[optB88-vdW//r²SCAN+rVV10] amorphous SiO2 with 4.1 OH/nm², WF6 adsorbed on a full inhibitor layer of bis(dimethylamino)dimethylsilane (bound by SiMe2(NMe2)2 + H* → SiC4H12N* + C2H7N; 2.1 per nm²), 1.45 nm² periodic slab model (remark: not checked against measurements; one patch of a glass that a learned potential made; the slab has a lower form): molecular adsorption energy (negative if bound) = -0.57 eV